First-principles data

Task: estimate the DFT-r2SCAN result for a (110)-oriented film of ZrHfCSi (approximately 12 Å thick, indexed in the ordered unit cell, with Al on the outermost Si sites).
Answer: work function 4.66 eV

Task: estimate the DFT-PBEsol result for a (10-10)-oriented film of Ni2YGe (approximately 10 Å thick, indexed in the ordered unit cell, with Co on the outermost Ni sites).
Answer: work function 3.60 eV

Q: What does MS1 give for orthorhombic Al3Au2NiZrSc2(0 1 0) (Amm2, orthorhombic) (18.7 Å slab)?
A: The work function is 3.75 eV.

Task: estimate the DFT-PBEsol result for a (100)-oriented film of ZnRuBaP (thickness: approx. 8 Å, indexing: ordered cell).
Answer: work function 2.90 eV

Task: estimate the DFT-PBEsol result for the (110) surface of Zr6C3N2 (C2/m) (14.1 Å film).
Answer: work function 2.89 eV

Q: What does optPBE-vdW give for orthorhombic Ga2Ni2Sr(0 1 0) (Fddd, orthorhombic) (7.8 Å slab)?
A: The work function is 3.67 eV.

Task: estimate the HISS result for cubic NiRuSc2(1 1 0) (Fm-3m, cubic) (8.9 Å slab).
Answer: work function 3.91 eV

Task: estimate the DFT-HSE06 result for a (110)-oriented film of La5CS4 (thickness ≈ 13 Å, indexed as {210} in the underlying cubic cell).
Answer: work function 2.16 eV

Q: What does HSE12 give for a (100)-oriented film of GaInPd2Ca (approximately 9 Å thick, indexed in the ordered unit cell, with Si on the outermost Ga sites)?
A: The work function is 3.83 eV.

Task: estimate the DFT-r2SCAN result for the (001) surface of Ta5WMo6 (Immm) (20.3 Å film).
Answer: work function 4.62 eV

Task: estimate the DFT-r2SCAN result for the (010) surface of YScGe2 (Pmc21) (11.1 Å film).
Answer: work function 3.49 eV

Task: estimate the DFT-PBEsol result for hexagonal WSc6Sb2(10-10) (P-62m, hexagonal) (19.6 Å slab).
Answer: work function 3.20 eV